We ran PBEsol on Si: silicon with 2 C and 1 O added, and 1 Si removed, structure 614d0f and found that its relative energy (starting structure = 0) is 0.31 eV.